DFT results

Within DFT-HSE06, O-vacancy defect near the interface of an amorphous SiO2 film on amorphous InGaZnO4 (6.4 Å into the amorphous InGaZnO4 from interface 1, total charge 0, reaction: the O vacancy + H2 → 2 H on its cations) (remark: one path at one site in one model; the reactants have a lower arrangement; not checked against measurements) is found to have a relative energy of the initial state (zero: separated neutral site and H2 gas molecule) of 1.38 eV.

Na single atom on defective free-standing 1H-WSe2 monolayer with a four-atom vacancy (1 W + 3 neighbouring Se) cut from the upper side (at the transition state for passing through) was studied in r²SCAN+rVV10, where its sheet distortion energy (E_dist) equals 1.14 eV.

solid W(C4H7)(C5H5)(CO)2 (C4H7 has SMILES C=C([CH2-])C) (molecular crystal, space group P21/c, 4 formula units per primitive cell, hypothetical packing copied from the Cr analogue) was studied in PBE0-D4//rev-vdW-DF2 (remark: the same calculation in rev-vdW-DF2 missed its lab check on differences between like compounds), where its E_sub (no ZPE or thermal corrections) equals 97.6 kJ mol⁻¹, its latent heat of sublimation at 298 K, estimated by subtracting 2RT from the static energy equals 92.7 kJ mol⁻¹ and its DFT-D4 dispersion term in the electronic sublimation energy equals 89.5 kJ mol⁻¹.

An O atom (bonded to 4 In; 2.71 Å from the defect) at interstitial H (charge -1; as H on metal; nearest metals Zn at 1.7 Å, Zn at 1.8 Å, In at 2.6 Å, In at 2.9 Å and Ga at 3.0 Å) in a-In–Ga–Zn–O with cation ratio In:Ga:Zn = 5:1:6 was studied in LAK on r²SCAN geometries (remark: such values missed their lab check; a learned potential made the glass; usually not the lowest form at this charge), where its ¹⁷O quadrupole coupling C_Q (eQV_zz/h) equals 3.28 MHz.

An Al vacancy defect (VAl) in tetragonal ZrAl3 (I4/mmm) (site of multiplicity 4 and symmetry mmm., D023 structure) was studied in DFT-r2SCAN, where its relaxation volume in a 128-site supercell equals -2.6 Å³.

the gas-phase reaction CoCp(CO)2 + Si(OH)4 → Co(OSi(OH)3)(CO)2 + CpH (second reactant: a molecular model of a silanol, in a model with no Si-H; surface modeled: silica) was studied in ωB97X-D3(BJ), where its transition-state entropy relative to the separated reactants at 298 K and 1 bar for the triplet pathway equals -143.9 J/(mol K) and its ZPE(TS) − ZPE(separated reactants) for the triplet channel equals -18.5 kJ mol⁻¹.

near-interface N vacancy in Si3N4/Si(001) (3.3 Å into the amorphous Si3N4 from interface 2, at a site bonded to 3 Si, Fermi level at the VBM of Si, against N2 molecules) was studied in HISS (remark: one site in one model; not checked against measurements), where its defect formation energy in charge state 0 equals 4.41 eV and its defect formation energy in charge state -1 equals 4.64 eV.

Within RPBE on rev-vdW-DF2 geometries, one Li atom on free-standing monolayer 1H-TaS2 with two S vacancies, one in each face and as close as they can be (remark: the same calculation in r2SCAN+rVV10 missed its lab check) is found to have a saddle-point energy for permeation relative to the free atom of 0.04 eV and a relative energy of the pass-through transition state (zero: adatom on pristine sheet) of 3.30 eV.

adsorbed B2 on the Si-terminated (011) surface of MnP-type RhSi (axis convention b < a < c) was studied in r²SCAN+rVV10//rev-vdW-DF2 (remark: the same calculation in rev-vdW-DF2 missed its lab check), where its formation energy (reference species: BH3(g), H2(g)) equals -0.50 eV.

Within DFT-r2SCAN, one impact of a neutral 15 eV Ar atom on monolayer MoS2 (incident along the normal, aimed at a point 0.1 Å from the highest Mo atom, on a line that passes 1.77 Å from S at the top and 1.80 Å from S at the top, slab at 0 K, at the moment of the greatest force on the projectile) (remark: not checked against measurements; one trajectory, not a mean) is found to have a potential energy change ΔE_pot from the resting slab and far-off projectile of 9.02 eV.

the gas-phase dissociative electron attachment e⁻ + MoCp2Cl → MoCp2⁻ + Cl was studied in r²SCAN-D4//ωB97X-D3(BJ) (remark: not checked against measurements), where its thermochemical onset at 0 K equals 3.06 eV.

Within HSE06 on r²SCAN geometries, an O atom (bonded to 2 In and 1 Ga at 1.84 to 2.14 Å) in a-In–Ga–Zn–O with cation ratio In:Ga:Zn = 2:2:1 (defect-free, quenched sample 8) (remark: such values missed their lab check; a learned potential made the glass) is found to have a ¹⁷O quadrupole coupling C_Q (eQV_zz/h) of 5.38 MHz.

the aqueous cleavage of the Si-Si bond of SiH(GeH3)(SiH3)-SiH3 (a cluster model of SiGe) by water (3 further explicit waters, in pure water, direct path with no adduct) was studied in ωB97M-V/SMD//B3LYP-D4 (remark: this method missed its lab check), where its Gibbs energy change ΔG for forming the prereaction complex from the separated reactants at 25 °C equals 22.5 kJ mol⁻¹, its ΔG‡ relative to separated reactants (Si-O forming, Si-Si breaking, 4 H transfers, 25 °C) equals 143.0 kJ mol⁻¹ and its Gibbs free energy of the product complex relative to the separated reactants at 25 °C equals -34.5 kJ mol⁻¹.

HNMe2 adsorbed on Si(100)-(2×1), with one H on each dimer atom (coverage 0.85 per nm², intact) was studied in r²SCAN+rVV10 (remark: not checked against measurements), where its E_slab+ads − E_slab − E_ads,free equals -0.31 eV.

Within ωB97M-V/SMD//B3LYP-D4, the intermediate in the aqueous cleavage of the Si-C bond of Si(OH)3-CH3 (a cluster model of a low-k organosilicate) by HF (3 further explicit waters, etchant at 1 mol/L, associative path; at this point: adduct) is found to have a Wiberg bond order between the central Si and the leaving C of 0.77, an IAO-derived charge of the silicon center of 1.82 e, an IAO atomic charge on the departing C atom of -0.92 e and a Si–F Wiberg index for the newly created bond of 0.45.

Within DFT-r2SCAN, Si-site Hf (HfSi) in β-Si3N4 (P6_3/m) is found to have a d_NN(Hf–N) at q = -4 of 1.92 Å and a Δr(Hf) from the lattice site, q = -4 of 0.59 Å.

(CH3)3CN* + O* → CH3C(CH2)(CH3)N* + OH* on Mo(111) was studied in harmonic transition-state theory on rev-vdW-DF2 (remark: this method missed its lab check on barriers), where its log10(k_f/s⁻¹) at 200 °C, per site at unit coverages equals 3.0, its log10(k_f/s⁻¹) at 300 °C, per site at unit coverages equals 4.6, its log10(k_f/s⁻¹) at 400 °C, per site at unit coverages equals 5.8 and its log10 of the reverse rate constant in s⁻¹ at 300 °C, per site at unit coverages equals 8.0.

Within DFT (LDA), Cd-substituted wurtzite ZnO (8.33% cation-site substitution) (stress-free, one quasi-random Zn44Cd4O48 cell) (remark: not checked against measurements) is found to have a low-frequency dielectric constant for E ⊥ c, clamped cell of 9.91 and an ε_zz (static, z ∥ c) at constant strain of 10.62.

Within DFT-r2SCAN, an In atom (bonded to 5 O; 3.67 Å from the defect) at interstitial H (charge -1; as a hydroxyl; nearest metals Ga at 2.4 Å, Zn at 2.5 Å, Ga at 3.1 Å, Ga at 3.6 Å and Zn at 3.6 Å) in low-density amorphous InGaZnO4 (5.24 g/cm³) (remark: not checked against measurements; a learned potential made the glass; it may ionize in a larger cell; metals trap two of the electrons, and in HSE06 such forms are almost never as stable as charge +1; includes a lasting rearrangement of the glass; without the cell's charged background, about 0.2 eV higher per unit of positive charge; with the core hole its sign may differ) is found to have an initial-state In 1s core-level shift (CLS) from the mean In binding energy in the defect-free film of 0.02 eV and an initial-state In 1s core-level shift (CLS) from the same atom's binding energy in the pristine structure of -0.18 eV.

the bond-breaking step that turns adsorbed OSiO into adsorbed SiO plus oxygen adatom on Al/Ir-terminated IrAl(110) was studied in harmonic transition-state theory on r²SCAN+rVV10//rev-vdW-DF2 (remark: the same calculation in rev-vdW-DF2 missed its lab check on barriers), where its log10(k_1/s⁻¹), forward step, T = 200 °C equals -0.1, its log10(k_1/s⁻¹), forward step, T = 300 °C equals 2.2 and its log10(k_1/s⁻¹), forward step, T = 400 °C equals 3.8.

A pair made of O-site C and an interstitial F atom (C_O–F_i) in α-quartz SiO2 (P3_221) (charge +1, C1 symmetry, local vibrational mode: the highest of 2, mainly a stretch of F-C) was studied in PBEsol at r²SCAN's lattice (remark: its lab check passed, but had no case like this), where its ν_harm equals 1329 cm-1.

the gas-phase ion-pair formation e⁻ + Si(nBu)F3 → SiF3⁻ + nBu⁺ (rearranged) + e⁻ was studied in B2GP-PLYP-D3(BJ)//ωB97X-D3(BJ) (remark: not checked against measurements), where its thermochemical onset at 0 K equals 8.88 eV.

a regular Hf-O bond near the interface of amorphous HfO2 on amorphous In3GaZn2O8 (1.7 Å into the amorphous HfO2 from interface 1, total charge 0, reaction: among the atoms of Hf-O + H2, a step that breaks Zn-O and H-H and forms In-H, Zn-O and O-H) was studied in RPBE (remark: one path at one site in one model; not checked against measurements), where its energy difference between final and initial states, E_f − E_i equals 0.04 eV.

clean Si-terminated YSi(110) surface (CrB-type structure) (cut with its top layer 0.60 Å above the next (Si) layer, primitive surface cell) was studied in DFT-r2SCAN (remark: not checked against measurements), where its fraction of electron reflection that is interband equals 0.04.

Within RPBE//rev-vdW-DF2, the reaction SiClF(a) → SiF(a) + Cl(a) on δ-Ni2Si(100), Ni termination, b < a < c axis convention (remark: not checked against measurements) is found to have a reaction energy E_rxn, non-interacting separate adsorbates of -0.22 eV.

Within r²SCAN + transition-state theory with a kT/h prefactor, an N dangling bond (backed by three Ga) near the interface of Al2O3 on GaN(0001) (1.1 Å into the GaN from interface 2, the N face, (000-1), of GaN against Al2O3, total charge +1, reaction: among the atoms of N-H + H on an anion, a step that breaks N-H and O-H and forms N-H, Al-O and O-H) (remark: one path at one site in one model; a more direct path may be much lower; the reactants have a lower arrangement; not checked against measurements) is found to have a log10 of the forward rate constant (s⁻¹) from the ZPE-corrected barrier at 125 °C of 4.2 and a log10 of the forward rate constant (s⁻¹) from the ZPE-corrected barrier at 400 °C of 8.0.

Within ωB97M-V/SMD//B3LYP-D4 with no outer waters, the aqueous half-reaction [Mo(OH)3(H2O)3]⁺ + H⁺ + e⁻ ⇌ [Mo(OH)2(H2O)4]⁺ (remark: this method missed its lab check; the method's mean absolute error on like measurements is 0.49 V) is found to have a standard-state reduction potential referenced to SHE of -0.06 V.

An In atom (with a share of the trapped electrons; neighbours O at 2.10, 2.17 and 2.28 Å; nearest metal Ga at 2.66 Å; 1.72 Å from the defect) at an O vacancy holding one H (charge -1; as H on metal; the missing O was bonded to 1 In, 2 Ga and 1 Zn; nearest metals Ga at 1.3 Å, In at 1.7 Å, Zn at 2.7 Å, Ga at 3.1 Å and Zn at 3.3 Å) in amorphous In-Ga-Zn oxide (In:Ga:Zn = 2:1:3) was studied in DFT-r2SCAN (remark: a learned potential made the glass; metals trap two of the electrons, and in HSE06 such forms are almost never as stable as charge +1), where its defect-induced increase in the s-electron population of the atom's sphere equals 0.15.

Within HSE06 on r²SCAN geometries, an O atom (bonded to 1 In and 3 Zn at 1.88 to 2.22 Å) in amorphous ternary oxide containing indium and zinc in a mole ratio of 1 to 3 (defect-free, quenched sample 1) (remark: such values missed their lab check; a learned potential made the glass) is found to have a ¹⁷O quadrupole coupling C_Q (eQV_zz/h) of 2.96 MHz.

A surface O atom (bonded to H and 2 Zr; donating an H bond to O; 1.0 Å below the surface's top heavy atom; one of 3 alike) of (-111) face of monoclinic-phase ZrO2 hydroxylated to 2.3 terminal and 2.3 bridging OH nm⁻² with 2.3 coadsorbed H2O nm⁻² was studied in r²SCAN on r²SCAN+rVV10 geometries, where its ground-state Bader charge of O equals -1.38 e and its atoms-in-molecules (AIM) charge on O with the core vacancy present and its charge counted equals -0.84 e.

Within DFT-r2SCAN, MoSi2 (I4/mmm) (C11b structure, in compression along [001], other stresses relaxed) (remark: past the first instability in r2SCAN) is found to have a Mo-Si bond length (most elongated or least shortened bond) under a compressive strain of 30% of 2.674 Å.

Within transition-state theory on HSE06-D3(BJ)//r²SCAN+rVV10, the reaction O-H* + Hf(NMe2)4 → O-Hf(NMe2)3* + HNMe2 (Hf(NMe2)4 = tetrakis(dimethylamido)hafnium) at a full inhibitor layer of butylphosphonic acid (bound by BuPO3H2 + OH* → PC4H10O3* + H2O; 3.3 per nm²) on amorphous HfO2 with 6.7 OH per nm² (1.19 nm² cell, gas at 10 Pa) (remark: not checked against measurements; from a constrained structure, not a true saddle; one patch of a glass that a learned potential made; with estimated vibrations) is found to have a log10 of the first-order rate constant for reaction of the adsorbed species, in s⁻¹, at 250 °C of -13.8.